We ran r2SCAN on fcc Rh Σ5 (210)[001] symmetric tilt grain boundary with Si segregant (segregant areal density 1.24 nm^-2) (remark: this method missed its lab check) and found that its min. E_seg, E(most stable segregation site) − E(most stable site in bulk Rh) is -0.92 eV.